Simulation summary

At the GGA-PBEsol level, Ge₃Si in C2/m, No. 12 shows an a of 14.75 Å, a cell parameter along the b axis of 3.959 Å, a unit-cell parameter c of 6.854 Å, a crystallographic density Dx of 4.609 g/cm³, an average nearest-neighbor distance of 2.416 Å and a β angle of the conventional unit cell of 117.7 °.
At the GGA-PBE level, a sheet of ZrVSe2Te2 (remark: doubtful) shows a magnetic moment of 0.2 μ_B/atom.
At the optB88-vdW level, tantalum pentoxide in Cmmm, No. 65 shows a ΔE relative to I4/mmm of -191.7 meV/atom.
According to GGA-PBE, Hf₃Zr₂O₁₀ in R-3m, No. 166 has a theoretical Eg^dir of 3.688 eV.